Calculated properties

Compound, Symmetry, Case, Theory, Remark, Result
barium magnesium ruthenium oxide (Ba2MgRuO6), Fm-3m, "substitutional molybdenum impurity at the ruthenium site (Mo_Ru), 1 out of 4", r2SCAN+rVV10, not the ground state, substitution energy E_sub -5.17 eV
La2AgSi, P21/m, -, GGA-PBEsol, -, E_form -0.45 eV per atom
yttrium platinum germanide (YPt2Ge2), P4/nmm, "neutral germanium vacancy (V_Ge) (5-fold site), 30-atom host supercell, chemical potentials taken from the elemental phases", HSE, doubtful: it includes the strain energy of another functional's geometry, ΔE_f 2.27 eV
Cd2ZnS2Te, Imm2, -, SG4, doubtful: it includes the strain energy of another functional's geometry, E_form -0.47 eV per atom